According to GGA-PBEsol, TaPtGe (space group Pnma) has a ΔH_f of -0.47 eV atom⁻¹.